DFT results

r²SCAN+D3(BJ)-ATM run on Sn2Pd4MgSr(11-20) (space group R-3m), 6.8 Å thick finished: surface energy σ = 1.1 J/m^2
MS1 run on YLaGeSe(11-20) (space group R3m), 8.4 Å thick (remark: doubtful: it includes the strain energy of another functional's geometry) finished: surface energy σ = 1.1 J/m^2
MS-PBEl run on Zr2HfC3(110) (space group I4/mmm), 9.3 Å thick (remark: doubtful: it includes the strain energy of another functional's geometry) finished: surface energy σ = 1.6 J/m^2
PET-MAD-S 1.6 (machine-learned potential) run on MoPt3 (space group I4/mmm), (100) surface, 7.7 Å film finished: surface energy σ = 2.4 J/m^2
HSEsol run on ScRh4Ga3 (space group R-3m), (10-10) surface, 3.7 Å film (remark: doubtful: it includes the strain energy of another functional's geometry) finished: surface energy σ = 2.2 J/m^2
r²SCAN run on AlIrMnNb(110) (space group F-43m), 6.4 Å thick (remark: doubtful) finished: surface energy σ = 1.9 J/m^2
MACE-MPA-0 (machine-learned potential) run on Ru4CoAl5 (space group P4/mmm), (110) surface, 8.3 Å film finished: surface energy σ = 2.2 J/m^2
r²SCAN run on AuUCsTe3(110) (space group Cmcm), 4.2 Å thick (remark: doubtful: it includes the strain energy of another functional's geometry) finished: surface energy σ = 0.4 J/m^2
BEEF-vdW run on Y2Sc3 (space group I4/mmm), (110) surface, 9.5 Å film (remark: doubtful: it includes the strain energy of another functional's geometry) finished: surface energy σ = 1.1 J/m^2
r²SCAN+SOC run on AlRhRuNb(110) (space group P4mm), 4.2 Å thick (remark: doubtful: it includes the strain energy of another functional's geometry) finished: surface energy σ = 2.2 J/m^2
r²SCAN run on Ir3Co (space group Imm2), (100) surface, 6.7 Å film (remark: doubtful: it includes the strain energy of another functional's geometry) finished: surface energy σ = 3.0 J/m^2
GGA-PBEsol run on NiPt5Fe4(110) (space group P4/mmm), 7.6 Å thick finished: surface energy σ = 2.5 J/m^2
sX-LDA run on CsMgI3 (space group P63/mmc), (10-10) surface, 7.0 Å film (remark: doubtful: it includes the strain energy of another functional's geometry) finished: surface energy σ = 0.1 J/m^2
SCAN+rVV10 run on cubic K2CsSb(110), 9.1 Å thick (remark: doubtful: it includes the strain energy of another functional's geometry) finished: surface energy σ = 0.4 J/m^2
HSEsol run on IrYSi(010) (space group Pnma), 6.3 Å thick (remark: doubtful: it includes the strain energy of another functional's geometry) finished: surface energy σ = 2.1 J/m^2
HSE run on Ga2S2Te(010) (space group Cc), 6.9 Å thick finished: surface energy σ = 0.5 J/m^2
GGA-PBEsol run on Sc5GeSe5(100) (space group C2/m), 5.7 Å thick finished: surface energy σ = 1.4 J/m^2
HSE12s run on AlCuNiZr(110) (space group F-43m), 8.6 Å thick (remark: doubtful: it includes the strain energy of another functional's geometry) finished: surface energy σ = 1.9 J/m^2
GGA-PBEsol run on Ta8Nb (space group I4/mmm), (110) surface, 13.9 Å film finished: surface energy σ = 2.6 J/m^2
HSE run on CoCuAl (space group P21/m), (100) surface, 11.5 Å film (remark: doubtful: it includes the strain energy of another functional's geometry) finished: surface energy σ = 1.8 J/m^2
r²SCAN+SOC run on Ir5Pt (space group Cmmm), (010) surface, 17.3 Å film (remark: doubtful: it includes the strain energy of another functional's geometry) finished: surface energy σ = 3.3 J/m^2
r²SCAN run on ThP2S6(101) (space group P4_2/m), 11.3 Å thick finished: surface energy σ = 0.3 J/m^2
HSE run on FeCrSb4(110) (space group P2/m), 8.3 Å thick (remark: doubtful: it includes the strain energy of another functional's geometry) finished: surface energy σ = 0.4 J/m^2
r²SCAN run on Co2PtTe6 (space group P-31m), (11-20) surface, 13.4 Å film finished: surface energy σ = 0.7 J/m^2
mBEEF run on ZrNbSb (space group Pnma), (100) surface, 14.7 Å film (remark: doubtful: it includes the strain energy of another functional's geometry) finished: surface energy σ = 2.1 J/m^2
PET-OMat-S (machine-learned potential) run on RhPtGe (space group F-43m), (110) surface, 8.1 Å film finished: surface energy σ = 1.5 J/m^2
optB88-vdW run on Al2NiIr2Ru3(110) (space group P4/mmm), 9.6 Å thick (remark: doubtful: it includes the strain energy of another functional's geometry) finished: surface energy σ = 2.7 J/m^2
GGA-PBEsol run on IrBaSbO6(11-20) (space group P312), 8.0 Å thick finished: surface energy σ = 0.8 J/m^2
r²SCAN+D3(BJ) run on Zr5TaZn4 (space group P4/mmm), (110) surface, 7.1 Å film finished: surface energy σ = 2.1 J/m^2
GGA-PBEsol run on Al6CoRh2Ru3(001) (space group Immm), 6.3 Å thick finished: surface energy σ = 2.5 J/m^2
r²SCAN run on Zn4Ag4Au5(110) (space group I4/m), 21.3 Å thick finished: surface energy σ = 1.0 J/m^2
DFT-LDA run on InZnAsSe(11-20) (space group R3m), 16.7 Å thick (remark: doubtful: it includes the strain energy of another functional's geometry) finished: surface energy σ = 0.6 J/m^2